First-principles data

When the Mg4RhNi(100) surface (I422, No. 97) (6.2 Å thick film) is calculated with HSE06, the computed E_gap is 0.00 eV.
When As on the Te site in CaGeTe2 (R-3m, No. 166) (1 of 14 replaced) is calculated with MACE-MPA-0 (machine-learned potential), the substitution energy is 0.64 eV.